r2SCAN+rVV10 gives DyCoB in P4/nmm, no. 129 (remark: 4f moments left out) a net magnetic moment of 0.0 μB per atom.
HSE06 hybrid DFT predicts that BaTa2V2O11 in R-3m, no. 166 has a net magnetic moment of 0.0 μB per atom.
r2SCAN meta-GGA gives NaNdO2 in R-3m, no. 166 (remark: 4f moments left out) a net magnetic moment of 0.0 μB per atom.
r2SCAN+rVV10 gives P4O7S in P-1, no. 2 a net magnetic moment of 0.0 μB per atom.
vdW-DF-cx gives Pb2Bi2Se5 in P-3m1, no. 164 a net magnetic moment of 0.0 μB per atom.
optB86b-vdW predicts that BiO2 in C2/c, no. 15 has a net magnetic moment of 0.0 μB per atom.
r2SCAN meta-GGA predicts that CsErCdTe3 in Cmcm (remark: 4f moments left out) has a net magnetic moment of 0.0 μB per atom.
r2SCAN meta-GGA predicts that trigonal Cr5S6 has a net magnetic moment of 0.3 μB per atom. As measured, it has a saturation moment per atom of 0.05 μB (ordered NiAs type, maximum value, in ferrimagnetic state above 158 K).
r2SCAN+rVV10 gives CaZn2Sb2 in P-3m1, no. 164 a net magnetic moment of 0.0 μB per atom.
r2SCAN+rVV10 predicts that CaGa2Se4 in P-3m1, no. 164 has a net magnetic moment of 0.0 μB per atom.
vdW-DF3-opt2 gives NbS3-I in P-1, no. 2 a net magnetic moment of 0.0 μB per atom.
r2SCAN meta-GGA gives rock-salt TmP (remark: 4f moments left out) a net magnetic moment of 0.0 μB per atom.
r2SCAN+rVV10 gives B1 CeTe a net magnetic moment of 0.6 μB per atom.
r2SCAN+rVV10 predicts that Sc5Se6 in C2/m, no. 12 has a net magnetic moment of 0.0 μB per atom.
r2SCAN meta-GGA gives Sr2Sc2O5 in C2/m, no. 12 a net magnetic moment of 0.0 μB per atom.
r2SCAN meta-GGA predicts that TiTaOs2 in Fm-3m, no. 225 has a net magnetic moment of 0.0 μB per atom.
r2SCAN+rVV10 gives Pd6Te in R-3m a net magnetic moment of 0.0 μB per atom.
r2SCAN meta-GGA gives Cu13Si2 in Cmcm a net magnetic moment of 0.0 μB per atom.
r2SCAN meta-GGA predicts that Ba3Se2O9 in P63/mmc, no. 194 has a net magnetic moment of 0.0 μB per atom.
r2SCAN+rVV10 predicts that Ti(CO3)2 in P21/c, no. 14 has a net magnetic moment of 0.0 μB per atom.
r2SCAN meta-GGA predicts that Ni8Si2P in C2/m, no. 12 has a net magnetic moment of 0.0 μB per atom.
r2SCAN meta-GGA gives Cs2MgBr4 in I4/mmm, no. 139 a net magnetic moment of 0.0 μB per atom.
r2SCAN+rVV10 predicts that ZnC4H2O4·2H2O in Cc, no. 9 has a net magnetic moment of 0.0 μB per atom.
r2SCAN meta-GGA predicts that NdPtSi in I41md, no. 109 (remark: 4f moments left out) has a net magnetic moment of 0.0 μB per atom.
r2SCAN+rVV10 predicts that Zn7P10 in Fdd2, no. 43 has a net magnetic moment of 0.0 μB per atom.
r2SCAN meta-GGA predicts that ScTa(AsO4)2(SO4) in Cc, no. 9 has a net magnetic moment of 0.0 μB per atom.
r2SCAN meta-GGA gives Cu2HgGeTe3S in Cm a net magnetic moment of 0.0 μB per atom.
r2SCAN+rVV10 predicts that Ta4N5 in I4/m, no. 87 has a net magnetic moment of 0.0 μB per atom.
r2SCAN+rVV10 gives Cs15NaTa8I48 in Cm, no. 8 a net magnetic moment of 0.1 μB per atom.
r2SCAN meta-GGA gives MnSn in P6/mmm, no. 191 a net magnetic moment of 0.0 μB per atom.
r2SCAN meta-GGA gives MgAg3Al in P21/c a net magnetic moment of 0.0 μB per atom.
r2SCAN+rVV10 gives Ga2SiI8 in C2/m, no. 12 a net magnetic moment of 0.0 μB per atom.